First-principles data

Compound	Space group	System	Theory	Volume [Å³ per atom]
tetragonal Ca2RuCrO6	P4/mmm	-	PBE+U	11.8
TiSi5N8	Pm	-	GGA-PBEsol	11.0
tetragonal BaNi2As2	I4/mmm	+3% uniaxial strain along [001]	GGA-PBEsol	19.4
monoclinic Na2CoF4	P21/c	-	PBE+U	15.5